Relaxed structures from a DFT study of these cases, among others:
- a bilayer of GaSe-type In2SSe (S-In-In-Se from the bottom) on InSe in AbbA BaaB stacking; sites lettered from the bottom, anions in capitals, strained to a common lattice
- a bilayer of GaSe-type In2SSe (S-In-In-Se from the bottom) on InSe in AbbA CbbC stacking; sites lettered from the bottom, anions in capitals, strained to a common lattice
- a bilayer of GaSe-type In2SSe (S-In-In-Se from the bottom) on InSe midway between AbbA BaaB and AbbA CbbC stacking; sites lettered from the bottom, anions in capitals, strained to a common lattice
- a bilayer of GaSe-type In2SSe (S-In-In-Se from the bottom) on InSe in AbbA AccA stacking; sites lettered from the bottom, anions in capitals, strained to a common lattice
- a bilayer of GaSe-type In2SSe (S-In-In-Se from the bottom) on InSe sliding from AbbA BaaB to AbbA CbbC stacking; sites lettered from the bottom, anions in capitals, strained to a common lattice
- a bilayer of GaSe-type In2SSe (S-In-In-Se from the bottom) on InSe with its upper layer shifted 1/6 of the cell's long diagonal from AbbA AccA stacking; sites lettered from the bottom, anions in capitals, strained to a common lattice
- a bilayer of GaSe-type In2SSe (S-In-In-Se from the bottom) on InSe with its upper layer shifted 5/12 of the cell's long diagonal from AbbA AccA stacking; sites lettered from the bottom, anions in capitals, strained to a common lattice
- a bilayer of GaSe-type In2SSe (S-In-In-Se from the bottom) on InSe with its upper layer shifted 7/12 of the cell's long diagonal from AbbA AccA stacking; sites lettered from the bottom, anions in capitals, strained to a common lattice

They can include metastable forms, forms that only their symmetry keeps from distorting, and reference structures, such as a clean host or a free molecule. Many lattices were held, and may come from another functional.

A free-standing sheet (4 In, 1 S and 3 Se atoms), relaxed in r2SCAN+rVV10:
8
Lattice="3.435 -1.9832 0 3.435 1.9832 0 0 0 28" pbc="T T F"
Se 0 0 6.784
In 2.29 0 8.086
In 2.29 0 10.872
Se 0 0 12.175
S 0 0 16.003
In 4.58 0 17.123
In 4.58 0 19.914
Se 0 0 21.215

A free-standing sheet (4 In, 1 S and 3 Se atoms), relaxed in r2SCAN+rVV10 with the layers' lateral shift held:
8
Lattice="3.435 -1.9832 0 3.435 1.9832 0 0 0 28" pbc="T T F"
Se 0.024 0 6.95
In 2.314 0 8.251
In 2.269 0 11.037
Se 6.843 0 12.339
S 1.172 0 15.839
In 5.747 0 16.957
In 5.7 0 19.749
Se 1.12 0 21.05

A free-standing sheet (4 In, 1 S and 3 Se atoms), relaxed in r2SCAN+rVV10:
8
Lattice="3.435 -1.9832 0 3.435 1.9832 0 0 0 28" pbc="T T F"
Se 0 0 7.154
In 2.29 0 8.456
In 2.29 0 11.242
Se 0 0 12.541
S 2.29 0 15.636
In 0 0 16.753
In 0 0 19.544
Se 2.29 0 20.845

A free-standing sheet (4 In, 1 S and 3 Se atoms), relaxed in r2SCAN+rVV10 with the layers' lateral shift held:
8
Lattice="3.435 -1.9832 0 3.435 1.9832 0 0 0 28" pbc="T T F"
Se 6.857 0 7.122
In 2.276 0 8.424
In 2.304 0 11.21
Se 0.013 0 12.509
S 2.849 0 15.668
In 0.559 0 16.785
In 0.587 0 19.576
Se 2.876 0 20.877

A free-standing sheet (4 In, 1 S and 3 Se atoms), relaxed in r2SCAN+rVV10 with the layers' lateral shift held:
8
Lattice="3.435 -1.9832 0 3.435 1.9832 0 0 0 28" pbc="T T F"
Se 6.866 0 7.099
In 2.285 0 8.4
In 2.296 0 11.186
Se 0.003 0 12.487
S 3.431 0 15.69
In 1.138 0 16.808
In 1.15 0 19.6
Se 3.44 0 20.901

A free-standing sheet (4 In, 1 S and 3 Se atoms), relaxed in r2SCAN+rVV10 with the layers' lateral shift held:
8
Lattice="3.435 -1.9832 0 3.435 1.9832 0 0 0 28" pbc="T T F"
Se 0.01 0 7.14
In 2.3 0 8.441
In 2.283 0 11.227
Se 6.858 0 12.528
S 4.019 0 15.649
In 1.725 0 16.767
In 1.708 0 19.559
Se 3.998 0 20.86

A free-standing sheet (4 In, 1 S and 3 Se atoms), relaxed in r2SCAN+rVV10:
8
Lattice="3.435 -1.9832 0 3.435 1.9832 0 0 0 28" pbc="T T F"
Se 0 0 7.19
In 2.29 0 8.492
In 2.29 0 11.277
Se 0 0 12.577
S 4.58 0 15.6
In 2.29 0 16.717
In 2.29 0 19.509
Se 4.58 0 20.81

A free-standing sheet (4 In, 1 S and 3 Se atoms), relaxed in r2SCAN+rVV10 with the layers' lateral shift held:
8
Lattice="3.435 -1.9832 0 3.435 1.9832 0 0 0 28" pbc="T T F"
Se 6.849 0 6.948
In 2.269 0 8.249
In 2.308 0 11.035
Se 0.024 0 12.338
S 5.701 0 15.84
In 3.416 0 16.959
In 3.456 0 19.751
Se 5.746 0 21.052

A free-standing sheet (4 In, 1 S and 3 Se atoms), relaxed in rev-vdW-DF2:
8
Lattice="3.4594 -1.9973 0 3.4594 1.9973 0 0 0 28" pbc="T T F"
Se 0 0 6.778
In 2.306 0 8.099
In 2.306 0 10.9
Se 0 0 12.225
S 0 0 15.958
In 4.613 0 17.094
In 4.613 0 19.901
Se 0 0 21.221

A free-standing sheet (4 In, 1 S and 3 Se atoms), relaxed in rev-vdW-DF2 with the layers' lateral shift held:
8
Lattice="3.4594 -1.9973 0 3.4594 1.9973 0 0 0 28" pbc="T T F"
Se 0.027 0 6.943
In 2.334 0 8.264
In 2.282 0 11.064
Se 6.889 0 12.387
S 1.184 0 15.795
In 5.791 0 16.931
In 5.738 0 19.737
Se 1.125 0 21.057

A free-standing sheet (4 In, 1 S and 3 Se atoms), relaxed in rev-vdW-DF2:
8
Lattice="3.4594 -1.9973 0 3.4594 1.9973 0 0 0 28" pbc="T T F"
Se 0 0 7.139
In 2.306 0 8.46
In 2.306 0 11.261
Se 0 0 12.581
S 2.306 0 15.599
In 0 0 16.734
In 0 0 19.541
Se 2.306 0 20.861

A free-standing sheet (4 In, 1 S and 3 Se atoms), relaxed in rev-vdW-DF2 with the layers' lateral shift held:
8
Lattice="3.4594 -1.9973 0 3.4594 1.9973 0 0 0 28" pbc="T T F"
Se 6.905 0 7.107
In 2.292 0 8.428
In 2.32 0 11.229
Se 0.013 0 12.55
S 2.869 0 15.631
In 0.562 0 16.766
In 0.591 0 19.573
Se 2.897 0 20.893

A free-standing sheet (4 In, 1 S and 3 Se atoms), relaxed in rev-vdW-DF2 with the layers' lateral shift held:
8
Lattice="3.4594 -1.9973 0 3.4594 1.9973 0 0 0 28" pbc="T T F"
Se 6.917 0 7.093
In 2.305 0 8.414
In 2.31 0 11.215
Se 6.918 0 12.537
S 3.459 0 15.644
In 1.149 0 16.78
In 1.156 0 19.587
Se 3.462 0 20.907

A free-standing sheet (4 In, 1 S and 3 Se atoms), relaxed in rev-vdW-DF2 with the layers' lateral shift held:
8
Lattice="3.4594 -1.9973 0 3.4594 1.9973 0 0 0 28" pbc="T T F"
Se 0.012 0 7.145
In 2.318 0 8.466
In 2.298 0 11.267
Se 6.904 0 12.588
S 4.05 0 15.592
In 1.738 0 16.728
In 1.719 0 19.535
Se 4.024 0 20.855

A free-standing sheet (4 In, 1 S and 3 Se atoms), relaxed in rev-vdW-DF2:
8
Lattice="3.4594 -1.9973 0 3.4594 1.9973 0 0 0 28" pbc="T T F"
Se 0 0 7.203
In 2.306 0 8.524
In 2.306 0 11.325
Se 0 0 12.645
S 4.613 0 15.534
In 2.306 0 16.67
In 2.306 0 19.477
Se 4.613 0 20.798

A free-standing sheet (4 In, 1 S and 3 Se atoms), relaxed in rev-vdW-DF2 with the layers' lateral shift held:
8
Lattice="3.4594 -1.9973 0 3.4594 1.9973 0 0 0 28" pbc="T T F"
Se 6.894 0 6.944
In 2.282 0 8.265
In 2.327 0 11.066
Se 0.029 0 12.389
S 5.737 0 15.793
In 3.438 0 16.929
In 3.485 0 19.735
Se 5.791 0 21.055

A free-standing sheet (4 In, 1 S and 3 Se atoms), relaxed in optB86b-vdW:
8
Lattice="3.4486 -1.991 0 3.4486 1.991 0 0 0 28" pbc="T T F"
Se 0 0 6.779
In 2.299 0 8.106
In 2.299 0 10.9
Se 0 0 12.23
S 0 0 15.952
In 4.598 0 17.094
In 4.598 0 19.894
Se 0 0 21.22

A free-standing sheet (4 In, 1 S and 3 Se atoms), relaxed in optB86b-vdW with the layers' lateral shift held:
8
Lattice="3.4486 -1.991 0 3.4486 1.991 0 0 0 28" pbc="T T F"
Se 0.03 0 6.943
In 2.329 0 8.27
In 2.272 0 11.064
Se 6.864 0 12.392
S 1.183 0 15.79
In 5.775 0 16.931
In 5.717 0 19.731
Se 1.119 0 21.057

A free-standing sheet (4 In, 1 S and 3 Se atoms), relaxed in optB86b-vdW:
8
Lattice="3.4486 -1.991 0 3.4486 1.991 0 0 0 28" pbc="T T F"
Se 0 0 7.132
In 2.299 0 8.459
In 2.299 0 11.254
Se 0 0 12.579
S 2.299 0 15.601
In 0 0 16.741
In 0 0 19.542
Se 2.299 0 20.868

A free-standing sheet (4 In, 1 S and 3 Se atoms), relaxed in optB86b-vdW with the layers' lateral shift held:
8
Lattice="3.4486 -1.991 0 3.4486 1.991 0 0 0 28" pbc="T T F"
Se 6.883 0 7.105
In 2.285 0 8.432
In 2.313 0 11.227
Se 0.014 0 12.553
S 2.859 0 15.628
In 0.56 0 16.768
In 0.59 0 19.569
Se 2.888 0 20.895

A free-standing sheet (4 In, 1 S and 3 Se atoms), relaxed in optB86b-vdW with the layers' lateral shift held:
8
Lattice="3.4486 -1.991 0 3.4486 1.991 0 0 0 28" pbc="T T F"
Se 6.895 0 7.089
In 2.297 0 8.415
In 2.303 0 11.211
Se 0 0 12.538
S 3.448 0 15.643
In 1.145 0 16.784
In 1.152 0 19.585
Se 3.451 0 20.911

A free-standing sheet (4 In, 1 S and 3 Se atoms), relaxed in optB86b-vdW with the layers' lateral shift held:
8
Lattice="3.4486 -1.991 0 3.4486 1.991 0 0 0 28" pbc="T T F"
Se 0.012 0 7.138
In 2.311 0 8.464
In 2.29 0 11.259
Se 6.882 0 12.585
S 4.038 0 15.595
In 1.733 0 16.736
In 1.713 0 19.537
Se 4.011 0 20.863

A free-standing sheet (4 In, 1 S and 3 Se atoms), relaxed in optB86b-vdW:
8
Lattice="3.4486 -1.991 0 3.4486 1.991 0 0 0 28" pbc="T T F"
Se 0 0 7.19
In 2.299 0 8.517
In 2.299 0 11.312
Se 0 0 12.638
S 4.598 0 15.542
In 2.299 0 16.683
In 2.299 0 19.485
Se 4.598 0 20.81

A free-standing sheet (4 In, 1 S and 3 Se atoms), relaxed in optB86b-vdW with the layers' lateral shift held:
8
Lattice="3.4486 -1.991 0 3.4486 1.991 0 0 0 28" pbc="T T F"
Se 6.87 0 6.944
In 2.272 0 8.271
In 2.322 0 11.065
Se 0.031 0 12.394
S 5.717 0 15.788
In 3.425 0 16.929
In 3.476 0 19.73
Se 5.775 0 21.056

A free-standing sheet (4 In, 1 S and 3 Se atoms), relaxed in LDA:
8
Lattice="3.3887 -1.9565 0 3.3887 1.9565 0 0 0 28" pbc="T T F"
Se 0 0 6.903
In 2.259 0 8.207
In 2.259 0 10.946
Se 0 0 12.254
S 0 0 15.922
In 4.518 0 17.048
In 4.518 0 19.794
Se 0 0 21.097

A free-standing sheet (4 In, 1 S and 3 Se atoms), relaxed in LDA with the layers' lateral shift held:
8
Lattice="3.3887 -1.9565 0 3.3887 1.9565 0 0 0 28" pbc="T T F"
Se 0.017 0 7.063
In 2.276 0 8.367
In 2.244 0 11.106
Se 6.758 0 12.414
S 1.15 0 15.761
In 5.665 0 16.888
In 5.63 0 19.634
Se 1.111 0 20.937

A free-standing sheet (4 In, 1 S and 3 Se atoms), relaxed in LDA:
8
Lattice="3.3887 -1.9565 0 3.3887 1.9565 0 0 0 28" pbc="T T F"
Se 0 0 7.288
In 2.259 0 8.592
In 2.259 0 11.332
Se 0 0 12.637
S 2.259 0 15.536
In 0 0 16.662
In 0 0 19.409
Se 2.259 0 20.712

A free-standing sheet (4 In, 1 S and 3 Se atoms), relaxed in LDA with the layers' lateral shift held:
8
Lattice="3.3887 -1.9565 0 3.3887 1.9565 0 0 0 28" pbc="T T F"
Se 6.766 0 7.262
In 2.247 0 8.566
In 2.271 0 11.306
Se 0.012 0 12.611
S 2.811 0 15.563
In 0.552 0 16.689
In 0.578 0 19.435
Se 2.836 0 20.738

A free-standing sheet (4 In, 1 S and 3 Se atoms), relaxed in LDA with the layers' lateral shift held:
8
Lattice="3.3887 -1.9565 0 3.3887 1.9565 0 0 0 28" pbc="T T F"
Se 6.775 0 7.241
In 2.257 0 8.545
In 2.264 0 11.285
Se 0 0 12.592
S 3.387 0 15.582
In 1.124 0 16.709
In 1.133 0 19.456
Se 3.392 0 20.759

A free-standing sheet (4 In, 1 S and 3 Se atoms), relaxed in LDA with the layers' lateral shift held:
8
Lattice="3.3887 -1.9565 0 3.3887 1.9565 0 0 0 28" pbc="T T F"
Se 0.01 0 7.3
In 2.269 0 8.603
In 2.252 0 11.343
Se 6.764 0 12.65
S 3.966 0 15.524
In 1.701 0 16.651
In 1.685 0 19.398
Se 3.944 0 20.701

A free-standing sheet (4 In, 1 S and 3 Se atoms), relaxed in LDA:
8
Lattice="3.3887 -1.9565 0 3.3887 1.9565 0 0 0 28" pbc="T T F"
Se 0 0 7.366
In 2.259 0 8.67
In 2.259 0 11.41
Se 0 0 12.716
S 4.518 0 15.457
In 2.259 0 16.585
In 2.259 0 19.331
Se 4.518 0 20.634

A free-standing sheet (4 In, 1 S and 3 Se atoms), relaxed in LDA with the layers' lateral shift held:
8
Lattice="3.3887 -1.9565 0 3.3887 1.9565 0 0 0 28" pbc="T T F"
Se 6.762 0 7.064
In 2.245 0 8.368
In 2.271 0 11.108
Se 0.018 0 12.415
S 5.63 0 15.76
In 3.376 0 16.887
In 3.404 0 19.633
Se 5.664 0 20.936

A free-standing sheet (4 In, 1 S and 3 Se atoms), relaxed in r2SCAN+rVV10 with the layers' lateral shift held:
8
Lattice="3.435 -1.9832 0 3.435 1.9832 0 0 0 28" pbc="T T F"
Se 3.432 1.959 7.036
In 2.287 -0.025 8.338
In 2.294 0.022 11.124
Se 3.437 -1.956 12.425
S 3.432 0.47 15.753
In 1.14 0.475 16.871
In 1.149 0.519 19.663
Se 3.439 0.519 20.963
